Task: estimate the LDA result for Sn$_4$SSe$_3$ (Pm, No. 6).
Answer: average volume per atom 24.6 Å^3/atom